Calculations on a vacancy on the O sublattice paired with a B-on-Be substitution in wurtzite beryllium monoxide (charge +1, atom: Be with 3 O at 1.61 to 1.63 Å, 1.7 Å from the defect) with PBEsol ΔSCF on r2SCAN geometries (remark: such values missed their lab check, which had only other elements) yield a Be 1s core-level shift relative to the perfect crystal of 0.50 eV.